Task: estimate the DFT-PBEsol result for La2NbAg (P4/nmm).
Answer: net magnetization 0.00 μB per atom